Simulation summary

Zr3In (Pm-3m) by r2SCAN meta-GGA → bare plasma frequency ω$_{pl}$ 3.81 eV, rms Fermi velocity ⟨v_F²⟩^(1/2) 4.28 ×10⁵ m/s, ρ$_{0λ}$ product 14.8 ×10⁻¹⁶ Ω m²
N2 O3 Zr3 (Cm, monoclinic) by r2SCAN shifted to the HSE06 gap → refractive index n at 6° from [100] (λ = 589 nm) 2.24, n(589 nm) nearly ⊥ ab 2.32, n (E ∥ b, λ = 589 nm) 2.44
yttrium nickel boride (Y$_3$Ni$_{13}$B$_2$) (P6/mmm, hexagonal) by r2SCAN meta-GGA → largest spin magnetic moment in an atom-centered sphere 0.49 μ_B
intermetallic V$_5$Mo$_4$Rh (P4/mmm, tetragonal) by r2SCAN meta-GGA → ΔH$_f$ -0.18 eV/atom
intermetallic KZnIn$_6$ (P4/mmm, tetragonal) by r2SCAN meta-GGA → bulk resistivity times mean free path along the axis where the product is largest 48.4 ×10⁻¹⁶ Ω m²
Y2Au4ZnSi3 (P-4m2) by HSE06 hybrid DFT → calculated band gap 0.00 eV
Mg4 Mn5 O18 Te3 (C2/c, monoclinic) by r2SCAN+U shifted to the HSE06 gap → n at 589 nm along the indicatrix axis 24° from the crystallographic c axis 1.89, refractive index n at 26° from [100] (λ = 589 nm) 1.90, n (E ∥ b, λ = 589 nm) 1.92
C$_4$H$_6$N$_6$O (Cc, monoclinic) by r2SCAN+rVV10 shifted to the HSE06 gap → direct absorption onset at α = 1 μm⁻¹ 5.38 eV, calculated E$_{onset}$ − E$_g$ 0.00 eV, direct absorption onset at α = 10 μm⁻¹ 5.41 eV, direct optical absorption coefficient α at λ = 589 nm 0.00 per μm, limiting efficiency of a 0.5-micrometre-thick solar cell based on the direct absorption spectrum 0.0 %
silver protactinium fluoride (Ag$_3$PaF$_8$) (I4/mmm, tetragonal) by r2SCAN meta-GGA → conduction-band effective mass parallel to the ab plane 16 mₑ, c-axis electron effective mass 31 mₑ
rubidium plutonium molybdenum oxide (RbPuMo$_2$O$_8$) (P$\bar{3}$m1, trigonal) by r2SCAN+U → μ_0M_s 0.24 T
C$_{20}$H$_{30}$Cl$_2$MnN$_8$O$_4$ (P$\bar{1}$, triclinic) by r2SCAN+rVV10 → average QTAIM charge of Mn 1.51 e, average QTAIM charge of C 0.36 e, average QTAIM charge of O -0.58 e, average QTAIM charge of N -0.92 e, average QTAIM charge of H 0.09 e, average QTAIM charge of Cl -0.76 e
manganese tantalum telluride (MnTa$_3$Te$_8$) (R3m, rhombohedral) by r2SCAN+rVV10 → density of electronic states at ε$_F$ 0.41 per eV per atom
niobium selenide (Nb$_2$Se$_3$) (C2/m, monoclinic) by r2SCAN+rVV10 → imaginary part of the interband dielectric function at 0.5 eV 22, imaginary part of the interband dielectric function at 0.75 eV 30, imaginary part of the interband dielectric function at 1 eV 14, imaginary part of the interband dielectric function at 1.25 eV 8.1, imaginary part of the interband dielectric function at 1.5 eV 12, imaginary part of the interband dielectric function at 2 eV 12
Cs1 Ge1 K1 S3 (C2/m, monoclinic) by r2SCAN+rVV10 → ΔH$_f$ -1.14 eV/atom
titanium manganese boride (TiMnB) (P$\bar{6}$2m, hexagonal) by r2SCAN meta-GGA → bulk resistivity times mean free path along the axis where the product is largest 47.7 ×10⁻¹⁶ Ω m², current spin polarization 52 %
cesium thallium tin oxide (CsTlSnO$_3$) (C2/c, monoclinic) by r2SCAN with spin–orbit coupling → valence-band spin splitting 0.00 meV, VB spin-splitting coefficient α 0.00 eV Å, conduction-band spin splitting Δ$_c$ 0.00 meV, k-linear conduction-band spin-splitting coefficient 0.00 eV Å